Simulation summary

At the PBEsol level, the (11-20) surface of RbCd4As3 (R-3m) (4.5 Å film) shows an avg. NN distance r_NN of 2.706 Å, a height difference between the highest and lowest nuclei in the film of 3.058 Å and a shortest interatomic distance d_min of 2.549 Å.

At the MACE-MPA-0 (machine-learned potential) level, Sn3Si5Ge4 (P31m) shows a G_Hill of 31.62 GPa, a Young's modulus (Voigt–Reuss–Hill average) of 81.86 GPa, a Γ-point frequency of the computational cell's topmost phonon branch of 321.3 cm⁻¹, an E_mix (ref. SnGe3 and SnSi3, both P3m1) of 13.71 meV atom⁻¹, a Poisson's ratio from the Hill-averaged bulk and shear moduli of 0.294 and a H_V (empirical estimate) of 4.775 GPa.

At the LDA level, Sn substituting for Al in Al (Fm-3m) (1 in 27) shows a DOS near E_F (about ±0.4 eV) of 0.448 states/eV per atom.

According to PBEsol, the Fe_Ni defect in C15 ZrNi2 (x_Fe = 25%) has a DOS near E_F (about ±0.4 eV) of 1.133 states/eV per atom, a spin polarization around the Fermi energy of -19.78 % and a M_tot per cell of 0.812 μB.

At the r2SCAN level, a (001) slab of In2PAs (P2_13) (thickness t = 11.1 Å) shows an avg. NN distance r_NN of 2.539 Å, a height difference between the highest and lowest nuclei in the film of 9.685 Å and a shortest interatomic distance d_min of 2.476 Å.

According to HSE06@PBE, a free-standing 2D crystal of MoSSe (P6_3mc) (3 monolayers) (remark: doubtful) has an electron affinity of 3.24 eV.

At the r2SCAN level, the neutral V_Al defect (next to 4 As) in Ga3Al2As4Sb (Cm) (cell size N_atoms = 30) (remark: doubtful: the moment doesn't fit the electron count, so bands are partly filled on this k-mesh) shows a theoretical maximum bandgap in the neighbourhood of the Fermi energy of 0.314 eV and a theoretical E_LUMO − E_HOMO of 0.000 eV.

According to r2SCAN, the neutral V_Cd defect (site 4 of 4) in Cd4ZnTe5 (Cm) (cell size N_atoms = 30) has an average outward displacement of the defect's nearest neighbors of -0.228 Å and a maximum host-atom displacement Δr_max of 0.260 Å.

According to PBEsol, the neutral N_i defect in NbW2C2N (P3m1) (cell size N_atoms = 24) has a DOS near E_F (about ±0.4 eV) of 0.160 states/eV per atom.

According to PBE, the (0001) surface of ilmenite-type LiNbO3 (R-3) (14.2 Å film) (remark: doubtful: it includes the strain energy of another functional's geometry) has a surface energy per unit area of 0.32 J m⁻².

According to r2SCAN, the Hf_Ta defect in TaNbO5 (P2/m) (on 1 of 4 sublattice sites) has a cell length a of 3.864 Å, a length of lattice vector b of 7.722 Å, a unit-cell parameter c of 6.801 Å, an average bond length at the dopant site (6 nearest neighbors) of 2.070 Å and a per-atom volume change ΔV/V_0 of 1.349 %.

According to r2SCAN, the (100) surface of Si5CGe4 (Imm2) (3.7 Å film) (remark: doubtful: it includes the strain energy of another functional's geometry) has a surface energy per unit area of 0.93 J m⁻².

According to r2SCAN, the N_C defect (site 2 of 4) in NbSi3C4 (P3m1) (on 1 of 16 sublattice sites) has a cell length a of 3.140 Å, a unit-cell parameter c of 10.56 Å, an average bond length at the dopant site (4 nearest neighbors) of 1.954 Å and a per-atom volume change ΔV/V_0 of -0.663 %.

According to PBEsol, the (001) surface of B20 RhGe (P213) (12.1 Å film) has a surface energy per unit area of 1.37 J m⁻².

According to HSE06@PBE, a sheet of Pb8Se5S3 has an electron affinity of 2.83 eV.

At the PBEsol level, Hf substituting for Nb in TiNbCo4 (F-43m) (1 in 4) shows a cell length a of 6.607 Å, an average bond length at the dopant site (16 nearest neighbors) of 2.796 Å and a per-atom volume change ΔV/V_0 of 0.800 %.